First-principles data

- KSn₂Cl₅ (0 0 1) (I4/mcm, no. 140), a half-occupied layer of K termination above 2 Cl, from the bulk band edges: HSE ionization potential 5.7 eV
- chalcopyrite AgGaSe₂ (1 0 1), Se termination above Ga, from the bulk band edges: HSE ionization potential 6.1 eV
- Zn₄CoO₅ (112̄0) (P3m1, no. 156), Zn₄CoO₅ termination above Zn₄CoO₅, pattern: 2 of 2 that end so, from the bulk band edges: r2SCAN+U ionization potential 5.8 eV
- Mg₃VO₄ (1 2 1) (P2/c, no. 13), Mg₃VO₄ termination above Mg₃VO₄, from the bulk band edges: r2SCAN+U ionization potential 2.5 eV
- Ba₂MnS₃ (1 0 0) (Pnma, no. 62), Ba termination above S (out of MnS), Ba, S, Mn (out of MnS) and S, from the bulk band edges: r2SCAN+rVV10 ionization potential 2.6 eV
- Rb₄P₂₁I (1 1 0) (Cmcm, no. 63), a half-occupied layer of P termination above I, from the bulk band edges: HSE ionization potential 5.1 eV
- SrLaO₂(O₂) (Cm, no. 8), (1 0 0) face, O termination above O, O and Sr, from the bulk band edges: r²SCAN ionization potential 5.5 eV
- TlFe2S3 (P21/m), (10-1) surface, ending in Tl over S, from the bulk band edges: r²SCAN ionization potential 5.4 eV